DFT results

| compound | symmetry | case | functional | energy relative to the unstrained cell [meV/atom] | uniaxial stress, positive in tension [GPa] |
|---|---|---|---|---|---|
| RhIrBaO6 | P312 | uniaxial strain ε = -0.5% along [0001] | HSE | 0.100 | -0.426 |